Calculated properties

At the r²SCAN level, a Ti_Nb center in TaNbRu4Rh2 (P4/mmm, No. 123) (1/4 substitution) shows a DOS within ~0.4 eV of EF of 0.938 states/eV per atom.
According to HISS, Zr2CoNiBi2 (P-4m2, No. 115) has a theoretical bandgap of 0.0 eV.
At the SG4 level, a neutral V_As center (site 2 of 2) in TaNb5As2P4 (Cm, No. 8) (pure-element reservoirs, 36-atom supercell) (remark: doubtful: it includes the strain energy of another functional's geometry) shows a defect formation energy of 4.3 eV.
At the r²SCAN level, Pt2NiCuAl6 (Cm, No. 8) shows a DOS within ~0.2 eV of EF of 0.200 states/eV per atom.
At the BEEF-vdW level, a Sb_Te center in Cu2CdSiS2Te2 (C2, No. 5) (1/8 substitution) (remark: doubtful: it includes the strain energy of another functional's geometry) shows an energy of substitution of 1.0 eV.
According to GGA-PBEsol, the (10-10) surface of Ca2Cu3Ge (P63/mmc) (9.2 Å film) has a DOS within ~0.2 eV of EF of 0.502 states/eV per atom.
At the HSE level, Pb substituting for Al (site 1 of 2) in D022 TaAl3 (I4/mmm) (1 in 27) shows an energy of substitution of 2.8 eV.
According to GGA-PBEsol, a Pb_Cu center in YCuW2O8 (P2/c, No. 13) (1/4 substitution) has a net spin magnetic moment per cell of 1 μB and a largest atomic spin magnetic moment of 0.098 μB.
According to HSE, the (110) face of MnFe2CoNi2 (P4mm, No. 99) (5.2 Å thick film) (remark: doubtful) has a spin polarization around the Fermi energy of -16.36 %.
At the r²SCAN level, a Be_As center in Ge2As2Te5 (P-3m1, No. 164) (1/8 substitution) (remark: doubtful: it includes the strain energy of another functional's geometry) shows an energy of substitution of -0.3 eV.
According to r²SCAN, a Zn_Al center (site 1 of 3) in GaAl3Sb4 (Cc, No. 9) (1/12 substitution) has an energy of substitution of 0.7 eV.
According to vdW-DF-cx, the (110) face of La5RuSe4 (I4/m, No. 87) (13.4 Å thick film) has a theoretical bandgap of 0.0 eV.